First-principles data

aqueous [Co(H$_{3}$SiO$_{4}$)(H$_{2}$O)$_{5}$]²⁺ ion, octahedral, singlet, ligand bound by 1 O, protonated at O ×3; ligand, in any protonation state: silicate | ωB97M-V/SMD//B3LYP-D4 with no outer waters | Wiberg index of the cobalt–oxygen bond to the ligand: 0.49 | lowest Co–H2O bond order (Wiberg): 0.28 | largest Wiberg index between cobalt and any aqua ligand: 0.36
aqueous [Co(HO2)(OH)(H2O)4], octahedral, quartet, ligand bound by 1 O, protonated at O; ligand, in any protonation state: peroxide | ωB97M-V/SMD//B3LYP-D4 with no outer waters | Wiberg index of the cobalt–oxygen bond to the ligand: 0.31 | bond order between cobalt and coordinated OH⁻ from Wiberg analysis: 0.26 | lowest Co–H2O bond order (Wiberg): 0.11 | largest Wiberg index between cobalt and any aqua ligand: 0.14